rhombohedral yttria (R-3c) was studied in r2SCAN, where its energy relative to the Ia-3 structure equals 49.32 meV/atom.